Calculated properties

Task: estimate the DFT-PBEsol result for La5Co2Ge (Fmmm).
Answer: near-Fermi-level density of states (DOS, window half-width ≈ 0.4 eV) 0.937 states/eV per atom

Task: estimate the optB88-vdW result for Cu3Au-type InPt3.
Answer: near-Fermi-level density of states (DOS, window half-width ≈ 0.4 eV) 0.721 states/eV per atom

Task: estimate the optB86b-vdW result for Cr3Rh5 (Amm2, no. 38) (remark: doubtful: the result may owe much to the strain of another method's geometry).
Answer: near-Fermi-level density of states (DOS, window half-width ≈ 0.4 eV) 1.211 states/eV per atom

Q: What does r2SCAN+D3(BJ) give for Rh6SnW (P4/mmm, no. 123)?
A: The near-Fermi-level density of states (DOS, window half-width ≈ 0.4 eV) is 0.619 states/eV per atom.

Q: What does TM give for a W dopant on a vanadium site (W_V) in A15 GeV3 (1 in every 24 substituted)?
A: The near-Fermi-level density of states (DOS, window half-width ≈ 0.4 eV) is 1.203 states/eV per atom.

Task: estimate the HSE03 result for C2GeSi2Sn (P63mc, no. 186) (remark: doubtful).
Answer: near-Fermi-level density of states (DOS, window half-width ≈ 0.4 eV) 0.094 states/eV per atom

Task: estimate the r2SCAN+D3(BJ)-ATM result for the neutral Ta vacancy (V_Ta) in HfPd6Ta (P63/mmc, no. 194) (periodic cell with 48 atoms).
Answer: near-Fermi-level density of states (DOS, window half-width ≈ 0.4 eV) 0.232 states/eV per atom

Q: What does r2SCAN+SOC give for a La dopant on a Sc site (La_Sc) in In3MgRhSc (Pmma, no. 51) (1 in every 4 substituted)?
A: The near-Fermi-level density of states (DOS, window half-width ≈ 0.4 eV) is 0.356 states/eV per atom.